First-principles data

Formula & System & Method & Remark & E$_{bind}$ of Cl (isolated-atom reference, positive = stable against loss of the atom), same charge -1 with and without the atom [eV] & Binding energy with respect to free atomic chlorine for a mid-gap Fermi level in In$_{0.5}$Ga$_{0.5}$As (positive means favourable) [eV] & E$_{b}$ vs. free Cl atom (E$_{F}$ = E$_{c}$ of In$_{0.5}$Ga$_{0.5}$As, > 0 if bound) [eV] \\
\hline
As dangling bond (backed by one As, one Ga and one In) with added Cl near the interface of Al2O3 on As-terminated In0.5Ga0.5As(001) & top interface Al$_{2}$O$_{3}$/In$_{0.5}$Ga$_{0.5}$As(001) with As termination, no. 1, 0.9 Å on the In$_{0.5}$Ga$_{0.5}$As side & HISS & one site in one model; the site was built around H, so may be tight; a lower structure may be missing; the passivant doesn't stay bonded at the defect; the defect moves or rebonds away from this site; not checked against measurements & 3.05 & 3.05 & 3.31 \\